First-principles data

At the r2SCAN level, an H atom (of a hydroxyl; nearest O at 0.993 and 1.71 Å; its O has Zn at 1.97 Å (which has 4 O), Zn at 2.10 Å (5 O), In at 2.18 Å (6 O)) at interstitial H (charge -1; as a hydroxyl; nearest metals Zn at 2.4 Å, Zn at 2.5 Å, Zn at 2.6 Å, In at 2.6 Å and Ga at 2.8 Å) in amorphous InGaZnO4 (remark: such values missed their lab check, which had only other elements; a learned potential made the glass; it may ionize in a larger cell; metals trap two of the electrons, and in HSE06 such forms are almost never as stable as charge +1) shows a nuclear quadrupole coupling constant C_Q of ²H of 0.207 MHz and an EFG asymmetry parameter η of 0.02.